Q: What does r2SCAN give for orthorhombic Sc2Si3(100) [#43]?
A: The work function is 3.60 eV.

Q: What does r2SCAN give for cubic InLa2Te(321) [#225]?
A: The work function is 3.07 eV.

Q: What does r2SCAN give for orthorhombic CuGeNO(110) [#26]?
A: The work function is 5.61 eV.

Q: What does r2SCAN give for trigonal Mo3Nb4W2(12-33) [#164]?
A: The work function is 3.90 eV.

Q: What does r2SCAN give for the (001) surface of CaIr2Si2 [I4/mmm]?
A: The work function is 2.12 eV.

Task: estimate the r2SCAN result for orthorhombic Al2CoHf(041) [#63] (spin-restricted).
Answer: work function 4.05 eV

Task: estimate the r2SCAN result for monoclinic HgIn4Te3(20-1) [#12].
Answer: work function 3.89 eV

Q: What does r2SCAN give for tetragonal Al4CaRhSi2(102) [#123]?
A: The work function is 4.34 eV.

Q: What does r2SCAN give for tetragonal CaPr2Sn2(110) [#127]?
A: The work function is 2.79 eV.

Q: What does r2SCAN give for cubic trinickel silicide(210) [#223] (spin-restricted)?
A: The work function is 4.86 eV.

Q: What does r2SCAN give for the (110) surface of half-Heusler ScPtSb [F-43m]?
A: The work function is 3.90 eV.

Q: What does r2SCAN give for trigonal CuGa2Sc3(01-14) [#164]?
A: The work function is 3.93 eV.

Q: What does r2SCAN give for trigonal Al2CTi6(0001) [#164]?
A: The work function is 4.29 eV.

Q: What does r2SCAN give for orthorhombic Pd5Sc6(123) [#71]?
A: The work function is 3.56 eV.

Q: What does r²SCAN+rVV10 give for tetragonal Be2CuNi3(103) [#123] (spin-restricted)?
A: The work function is 5.16 eV.

Q: What does r2SCAN give for orthorhombic BeN2Ti4(130) [#63]?
A: The work function is 3.84 eV.

Task: estimate the PBEsol result for the (01-12) surface of Zr3O [R-3c].
Answer: work function 3.55 eV

Task: estimate the r2SCAN result for cubic HgZr3(210) [#223].
Answer: work function 3.73 eV

Task: estimate the r2SCAN result for tetragonal B2MoNb2(100) [#127].
Answer: work function 4.01 eV

Task: estimate the r2SCAN result for orthorhombic HfMoV(001) [#74].
Answer: work function 3.74 eV

Q: What does r2SCAN give for the (221) surface of Tm2MgGe2 [P4/mbm]?
A: The work function is 3.75 eV.

Q: What does r²SCAN+rVV10 give for tetragonal As3Ni4Rb(102) [#123] (spin-restricted)?
A: The work function is 4.02 eV.

Task: estimate the r2SCAN result for orthorhombic Al4ErNi(150) [#63] (spin-restricted).
Answer: work function 4.18 eV

Task: estimate the r²SCAN+rVV10 result for the (001) surface of Y5CdTe4 [I4/m].
Answer: work function 3.29 eV

Task: estimate the r2SCAN result for hexagonal GaNbNi2(10-12) [#194].
Answer: work function 4.28 eV

Q: What does r2SCAN give for tetragonal Fe2Ge2Nd(105) [#139]?
A: The work function is 3.65 eV.

Task: estimate the r2SCAN result for tetragonal Al4NiZn(211) [#140] (spin-restricted).
Answer: work function 4.28 eV

Task: estimate the r2SCAN result for cubic Hf2IrMn(331) [#225] (spin-restricted).
Answer: work function 3.96 eV

Q: What does r2SCAN give for the (01-15) surface of Ti3Ru4Si [R-3m]?
A: The work function is 3.93 eV.

Task: estimate the r2SCAN result for orthorhombic Ge4Hf4Nb(031) [#62].
Answer: work function 4.18 eV

Task: estimate the r2SCAN result for tetragonal B2Ta3(310) [#127].
Answer: work function 4.26 eV

Q: What does r2SCAN give for orthorhombic Ge2Sc7Te2(010) [#44]?
A: The work function is 3.70 eV.